First-principles data

| Formula | Space group | Case | Functional | Remark | Result |
|---|---|---|---|---|---|
| Cd5Ga3 intermetallic | Pmmm, no. 47 | - | GGA-PBEsol | doubtful | density of states within about 0.2 eV of the Fermi level 0.344 states/eV per atom |
| V2MoNiSi2 (vanadium molybdenum nickel silicide) | R3m, no. 160 | - | GGA-PBEsol | - | density of states within about 0.2 eV of the Fermi level 1.080 states/eV per atom |
| TaWS4 | P-6m2 | +1.6% uniaxial strain along [11-20], other dimensions held | optB88-vdW | - | density of states within about 0.2 eV of the Fermi level 0.402 states/eV per atom; energy relative to the unstrained cell 3.090 meV/atom; uniaxial stress, positive in tension 3.272 GPa |
| rock-salt YP | Fm-3m | - | GGA-PBEsol | - | density of states within about 0.2 eV of the Fermi level 0.116 states/eV per atom |
| RuIr5 intermetallic | C2/m, no. 12 | -3.6% uniaxial strain along [001], other dimensions held | rVV10 | - | density of states within about 0.2 eV of the Fermi level 0.804 states/eV per atom |
| Ag2Li3F5 (silver lithium fluoride) | I4/mmm, no. 139 | at 6 GPa | GGA-PBEsol | doubtful | density of states within about 0.2 eV of the Fermi level 0.223 states/eV per atom |
| Ga3N2As | Imm2, no. 44 | +6.75% shear strain between [100] and [010] | GGA-PBE | - | density of states within about 0.2 eV of the Fermi level 0.046 states/eV per atom; energy relative to the unstrained cell 9.353 meV/atom; shear stress 2.963 GPa |
| PbH2 | Fm-3m | - | SCAN | doubtful | density of states within about 0.2 eV of the Fermi level 0.119 states/eV per atom |
| Ge2Pb3C3Sn2 | P3m1, no. 156 | - | SCAN | - | density of states within about 0.2 eV of the Fermi level 0.211 states/eV per atom |
| Hf2TaSe6 (hafnium tantalum selenide) | - | sheet, +3.2% biaxial strain in its plane | r2SCAN+rVV10 | - | density of states within about 0.2 eV of the Fermi level 0.386 states/eV per atom |
| ZrNbF6 (zirconium niobium fluoride) | Fm-3m, no. 225 | -1.5% biaxial strain in the (001) plane | GGA-PBE | - | density of states within about 0.2 eV of the Fermi level 1.006 states/eV per atom; energy relative to the unstrained cell 6.912 meV/atom; mean in-plane stress, positive in tension -4.400 GPa |
| rutile tantalum(IV) oxide | P4_2/mnm, no. 136 | at 6 GPa | SCAN | - | density of states within about 0.2 eV of the Fermi level 0.329 states/eV per atom |